Compound  Symmetry  System  Theory  Result
monoclinic Co4SrO8  C2/m  at 300 kelvin  r2SCAN+U  phonon thermal conductivity along the a axis 32 W/m·K; κph ∥ b 35 W/m·K; c-axis lattice thermal conductivity 11 W/m·K
orthorhombic SrV2O10P2  Fdd2  at 300 kelvin  r2SCAN+U  κL 4.3 W/m·K; isotopically pure κph 4.3 W/m·K; polycrystalline lattice thermal conductivity (100 nm grain size) 3.1 W/m·K; lattice heat diffusivity 1.8 mm²/s; ρc_v 2.41 MJ/(m³ K); Cv-weighted anharmonic phonon linewidth as % of frequency 1.5
tetragonal SnGaCuSe4  I-4  at 300 kelvin  r2SCAN+rVV10  phonon thermal conductivity along the a axis 5.0 W/m·K; κph ∥ b 5.0 W/m·K; c-axis lattice thermal conductivity 5.8 W/m·K
orthorhombic CrAlZnS4  Imma  at 300 kelvin  r2SCAN meta-GGA  κL 16 W/m·K; isotopically pure κph 16 W/m·K; polycrystalline lattice thermal conductivity (100 nm grain size) 6.7 W/m·K; lattice heat diffusivity 8.0 mm²/s; ρc_v 2.02 MJ/(m³ K); Cv-weighted anharmonic phonon linewidth as % of frequency 0.89